[DFT-LDA] LiAgTaNbO₆ (space group R3, rhombohedral): electron effective mass = 1.16 m0